DFT results

At the r2SCAN level, trigonal CoRhIr (#156) shows a plasma frequency ωp of 6.33 eV, a √⟨v_F²⟩ of 3.98 ×10⁵ m/s, a product of electrical resistivity ρ and carrier mean free path λ of 5.89 ×10⁻¹⁶ Ω m², a minimum plasma frequency of 3.69 eV, a maximum plasma frequency of 7.30 eV and a ρλ along the most favorable axis of 4.70 ×10⁻¹⁶ Ω m². At the r²SCAN shifted to the HSE06 gap level, orthorhombic BaAmO₃ (#74) shows a real part of the refractive index for E ∥ a at 589 nm of 2.87, a refractive index for 589 nm light polarised parallel to the b-axis of 2.43 and a RI at 589 nm (along c) of 2.91. At the r2SCAN level, orthorhombic RhCu (#59) shows an enthalpy of formation of 0.06 eV atom⁻¹. According to r²SCAN+rVV10, tetragonal Ba₂CaPt₄Bi₃ (#115) has a CIE 1976 lightness of 74, an a* (CIELAB colour) of 3, a b* of 6 and a C* value in CIELAB color space of 7. At the r²SCAN+U level, Mn3WO6 (R-3) shows a hole effective mass in the ab plane of 4.2 m0 and a mh* along c of 5.0 m0. At the r²SCAN+U level, triclinic Ni₃Mn₂Ti(PO₄)₆ (#1) shows a nearest-neighbour P–O distance of 1.48 Å, a nearest-neighbour Ti–O distance of 1.84 Å, a nearest-neighbour Mn–O distance of 1.94 Å and a nearest-neighbour Ni–O distance of 1.94 Å. According to r2SCAN, monoclinic La₄C₇ (#14) has an average Bader volume of La of 21.4 Å3 and an average Bader volume of C of 15.5 Å3. At the r2SCAN level, hexagonal CaY₅Al₃ (#193) shows a shear modulus of elasticity of 36.0 GPa, a tensile modulus of 88.0 GPa, a Poisson ratio of 0.22, a D_calc of 3.88 g cm⁻³, a bulk modulus B of 52.5 GPa and a universal anisotropy index (5G_V/GR + KV/KR − 6) of 0.15. At the r2SCAN level, tetragonal Au₄InSnSb₂ (#139) shows a B0 of 84 GPa. According to r2SCAN, orthorhombic Mg₃HfPt₄ (#51) has an Im ε_inter at ħω = 0.5 eV of 41, an Im ε_inter at ħω = 0.75 eV of 59, an Im ε_inter at ħω = 1 eV of 51, an Im ε_inter at ħω = 1.25 eV of 35, an Im ε_inter at ħω = 1.5 eV of 30 and an Im ε_inter at ħω = 2 eV of 19. According to r2SCAN, orthorhombic V₂WMo₃ (#65) has a bare intraband plasma frequency ħω_p of 6.51 eV, a minimum Drude plasma frequency over polarization directions of 6.27 eV, a lowest bulk plasmon energy of 11.00 eV, a plasmonic FOM (−Re ε/Im ε) at 633 nm of 0.08, an αs (opaque sample) of 34 % and a fraction of daylight transmitted by a 10-nm-thick film of 16 %. According to r²SCAN+U, orthorhombic SnVF₄ (#65) has an average Bader volume of Sn of 19.4 Å3, an average Bader volume of V of 11.4 Å3 and an average Bader volume of F of 15.7 Å3.